DFT results

PBEsol on HSE06 geometries gives interstitial H (charge +1; 5.2 Å into the GaN from the interface at the N face (000-1) of GaN; nearest its centre are H at 0.0 Å, N at 1.0 Å and Ga at 1.9 Å) in a stack of Si3N4/GaN (polar faces) (remark: atoms' shifts narrowly missed their lab check; one small model of the interface) an initial-state N 1s binding energy shift due to the defect, for a single atom 3.4 Å from the defect centre of 0.36 eV, an initial-state Ga 2p binding energy shift due to the defect, for a single atom 3.4 Å from the defect centre of 0.40 eV and an initial-state N 1s binding energy shift due to the defect, for a single atom 3.5 Å from the defect centre of 0.36 eV.